Calculated properties

- MgZn₃Se₄ (P4̄3m), point defect As_Zn, ordered alloy: HSE06 hybrid DFT PL band width W(300 K) for hole capture by the 0 state 0.54 eV
- MgZnSe2 (P-4m2), Pd on Mg's site, an ordered alloy: DD-RSH-CAM PL band width W(300 K) for hole capture by the -1 state 0.33 eV
- Mg3CdTe4 (P-43m), Ni on Cd's site, an ordered alloy: DD-RSH-CAM (remark: this method missed its lab check on levels) PL band width W(300 K) for hole capture by the -1 state 0.25 eV
- zircon-type ZrSiO₄, point defect Pdᵢ: HSE06 hybrid DFT (remark: a lower state may be missing; this method missed its lab check on levels) PL band width W(300 K) for hole capture by the 0 state 0.71 eV
- Al₂SbAs (P4̄m2), point defect Hf_Al, ordered alloy: HSE06 hybrid DFT (remark: this method missed its lab check on levels) PL band width W(300 K) for hole capture by the 0 state 0.22 eV
- ScAl7N8 (Cm), Ba on Al's site, an ordered alloy, on the 2a site with 4 N neighbours at a mean 1.91 Å: DD-RSH-CAM (remark: a lower state may be missing; this method missed its lab check on levels) full width at half maximum of the emission band at 300 K for electron capture at charge 0 0.60 eV
- CuAu-ordered GaAlAs2 (P-4m2), Nb on Ga's site, an ordered alloy: DD-RSH-CAM full width at half maximum of the emission band at 300 K for electron capture at charge +1 0.21 eV
- InAl3P4 (P-43m), Pt on In's site, an ordered alloy: DD-RSH-CAM PL band width W(300 K) for hole capture by the -1 state 0.31 eV
- MgAl₂O₄ spinel (Fd3̄m), point defect Ta_Mg: HSE06 hybrid DFT PL band width W(300 K) for hole capture by the +2 state 0.87 eV
- Aurivillius-phase SrBi₂Ta₂O₉ (Cmc2₁), point defect Mo_Ta: DD-RSH-CAM PL band width W(300 K) for hole capture by the 0 state 0.76 eV
- cubic BAs (F4̄3m), point defect Rh_B: HSE06 hybrid DFT full width at half maximum of the emission band at 300 K for electron capture at charge +1 0.34 eV
- ferroelectric orthorhombic HfO₂, point defect Co_Hf: HSE06 hybrid DFT (remark: this method missed its lab check on levels) full width at half maximum of the emission band at 300 K for electron capture at charge -1 0.74 eV
- Al₄Sb₃As (P4̄3m), point defect Wᵢ, ordered alloy: DD-RSH-CAM (remark: a lower state may be missing; this method missed its lab check on levels) PL band width W(300 K) for hole capture by the 0 state 0.19 eV
- Ga₃AlP₄ (P4̄3m), point defect Au_Ga, ordered alloy: DD-RSH-CAM PL band width W(300 K) for hole capture by the -2 state 0.24 eV
- cubic Sc₂O₃ (Ia3̄), point defect Br_O: HSE06 hybrid DFT (remark: this method missed its lab check on levels) PL band width W(300 K) for hole capture by the 0 state 0.67 eV
- zinc blende ZnSe (F4̄3m), point defect Bi_Se: DD-RSH-CAM (remark: this method missed its lab check on levels) PL band width W(300 K) for hole capture by the -1 state 0.34 eV
- Pb2ZrTiO6 (R3m), Fe on Pb's site, on the 3a site with 9 O neighbours at a mean 2.77 Å: DD-RSH-CAM (remark: a lower state may be missing; this method missed its lab check on levels) full width at half maximum of the emission band at 300 K for electron capture at charge +1 0.62 eV
- MgZn7Se8 (F-43m), Sn on Mg's site, an ordered alloy: HSE06 hybrid DFT PL band width W(300 K) for hole capture by the +1 state 0.41 eV
- YAG (Y₃Al₅O₁₂), point defect K_Y: DD-RSH-CAM full width at half maximum of the emission band at 300 K for electron capture at charge -1 0.81 eV
- GaAl7N8 (Cm), vanadium (V, which isn't a vacancy) on Ga's site, an ordered alloy: HSE06 hybrid DFT (remark: this method missed its lab check on levels) full width at half maximum of the emission band at 300 K for electron capture at charge +1 0.68 eV
- InAl₃As₄ (P4̄3m), point defect Nb_Al, ordered alloy: DD-RSH-CAM full width at half maximum of the emission band at 300 K for electron capture at charge +1 0.22 eV
- InAlP₂ (P4̄m2), point defect K_Al: DD-RSH-CAM full width at half maximum of the emission band at 300 K for electron capture at charge -1 0.30 eV
- BN (F-43m), interstitial Si: DD-RSH-CAM (remark: a lower state may be missing; the guest may have taken a host atom's site; this method missed its lab check on levels) full width at half maximum of the emission band at 300 K for electron capture at charge +2 0.78 eV
- Ge₄SeS₃ (P1̄), point defect Sb_S, chemically ordered alloy, 2i site, 3 Ge neighbors, mean bond length 2.44 Å: HSE06 hybrid DFT (remark: may be too deep; a charge may not be stable; not checked against measurements) full width at half maximum of the emission band at 300 K for electron capture at charge 0 0.27 eV
- HfZrO₄ (P2₁), point defect K_Zr, ordered alloy: DD-RSH-CAM (remark: a charge may not be stable) full width at half maximum of the emission band at 300 K for electron capture at charge -2 0.84 eV
- MgZnO₂ (Pmc2₁), point defect Li_Zn, ordered alloy: HSE06 hybrid DFT (remark: a lower state may be missing; a charge may not be stable; not checked against measurements) full width at half maximum of the emission band at 300 K for electron capture at charge 0 0.67 eV
- 4H-SiC (P63mc), B on Si's site, on the 2b site with 4 C neighbours at a mean 1.89 Å: DD-RSH-CAM (remark: this method missed its lab check on levels) full width at half maximum of the emission band at 300 K for electron capture at charge 0 0.64 eV
- 2H-MoSe₂ (P6₃/mmc), point defect I_Se: DD-RSH-CAM (remark: not converged with the cell's size; this method missed its lab check on levels) PL band width W(300 K) for hole capture by the 0 state 0.19 eV
- α-TeO2 (P41212), vanadium (V, which isn't a vacancy) on Te's site: DD-RSH-CAM (remark: this method missed its lab check on levels) full width at half maximum of the emission band at 300 K for electron capture at charge 0 0.95 eV
- GaAlSb2 (P-4m2), Cr on Ga's site, an ordered alloy: HSE06 hybrid DFT (remark: this method missed its lab check on levels) full width at half maximum of the emission band at 300 K for electron capture at charge 0 0.21 eV
- Al₇BN₈ (Cm), point defect Sc_Al, ordered alloy, Wyckoff position 4b, coordinated by 4 N at an average distance of 1.90 Å: HSE06 hybrid DFT PL band width W(300 K) for hole capture by the -1 state 0.75 eV
- Ge4Se3S (P-1), N on Se's site, an ordered alloy, on the 2i site with 3 Ge neighbours at a mean 2.56 Å: DD-RSH-CAM (remark: may be too deep; a lower state may be missing; this method missed its lab check on levels) full width at half maximum of the emission band at 300 K for electron capture at charge 0 0.29 eV